Computed values

With r2SCAN, we obtain for a Zn atom (with a share of the trapped electrons; neighbours O at 1.94, 1.95 and 2.00 Å; nearest metal In at 2.61 Å; 3.31 Å from the defect) at interstitial H (charge -1; as a hydroxyl; nearest metals In at 2.5 Å, In at 2.6 Å, In at 2.8 Å, In at 2.9 Å and In at 3.3 Å) in amorphous In-Zn oxide (In:Zn = 1:2) (remark: such values missed their lab check; a learned potential made the glass; metals trap two of the electrons, and in HSE06 such forms are almost never as stable as charge +1; includes a lasting rearrangement of the glass) a ⁶⁷Zn NMR quadrupolar coupling parameter C_Q of 11.6 MHz and a quadrupole asymmetry parameter η of 0.41.
With HSE06 on r²SCAN geometries, we obtain for a Zn atom (bonded to 4 O; 3.96 Å from the defect) at an O vacancy with one H 2.5 Å away (charge -1; as H on metal; the missing O was bonded to 1 Ga and 3 Zn; the metals nearest to the vacant site are Ga at 1.6 Å, Zn at 1.6 Å, Zn at 1.7 Å, Zn at 2.5 Å and Ga at 3.2 Å) in amorphous Ga-Zn oxide (Ga:Zn = 1:5) (remark: such values missed their lab check; a learned potential made the glass; metals trap two of the electrons, and in HSE06 such forms are almost never as stable as charge +1) a ⁶⁷Zn NMR quadrupolar coupling parameter C_Q of -14.0 MHz.
Calculations on a Zn atom (bonded to 4 O; 3.69 Å from the defect) at an O vacancy holding two H (charge +2; as one H on metal and a hydroxyl; the missing O was bonded to 4 Zn; nearest metals Zn at 1.8 Å, Zn at 2.1 Å, Zn at 2.7 Å, Zn at 2.9 Å and Ga at 3.5 Å) in amorphous In-Ga-Zn oxide (In:Ga:Zn = 1:3:6) with r2SCAN (remark: such values missed their lab check; a learned potential made the glass) yield a ⁶⁷Zn NMR quadrupolar coupling parameter C_Q of 26.6 MHz and a quadrupole asymmetry parameter η of 0.56.
Calculations on a Zn atom (bonded to 4 O; 3.82 Å from the defect) at interstitial H (charge -1; as a hydroxyl; nearest metals Zn at 2.2 Å, Zn at 2.3 Å, Zn at 2.4 Å, Zn at 2.4 Å and Zn at 2.5 Å) in amorphous In-Zn oxide (In:Zn = 1:5) with HSE06 on r²SCAN geometries (remark: such values missed their lab check; a learned potential made the glass; metals trap two of the electrons, and in HSE06 such forms are almost never as stable as charge +1; includes a lasting rearrangement of the glass) yield a ⁶⁷Zn NMR quadrupolar coupling parameter C_Q of 23.5 MHz.
With HSE06 on r²SCAN geometries, we obtain for a Zn atom (neighbours O at 1.93, 2.02 and 2.05 Å; H at 1.59 Å; nearest metal In at 2.82 Å; 1.59 Å from the defect) at an O vacancy holding two H (charge 0; as two H on metals; the missing O was bonded to 1 Ga and 3 Zn; nearest metals Zn at 1.9 Å, Zn at 2.0 Å, Zn at 2.5 Å, Ga at 3.2 Å and Zn at 3.3 Å) in amorphous indium gallium zinc oxide with an atomic ratio of In:Ga:Zn = 2:1:3 (remark: such values missed their lab check; a learned potential made the glass) a ⁶⁷Zn NMR quadrupolar coupling parameter C_Q of -28.8 MHz and a quadrupole asymmetry parameter η of 0.15.
With LAK on r²SCAN geometries, we obtain for a Zn atom (bonded to 5 O at 1.91 to 2.28 Å) in amorphous GaZnO_x (Ga/Zn = 1/1) (defect-free, quenched sample 6) (remark: such values missed their lab check; a learned potential made the glass; the sign means little, as η is near 1) a ⁶⁷Zn NMR quadrupolar coupling parameter C_Q of 13.6 MHz.
With LAK on r²SCAN geometries, we obtain for a Zn atom (bonded to 3 O; to 4 O without the defect; 2.31 Å from the defect) at an O vacancy holding two H (charge +2; as one H on metal and a hydroxyl; the missing O was bonded to 1 Ga and 3 Zn; nearest metals Ga at 1.7 Å, Zn at 2.1 Å, Zn at 2.3 Å, Zn at 2.9 Å and Ga at 3.4 Å) in amorphous Ga-Zn oxide (Ga:Zn = 1:2) (remark: such values missed their lab check; a learned potential made the glass) a ⁶⁷Zn NMR quadrupolar coupling parameter C_Q of 47.6 MHz.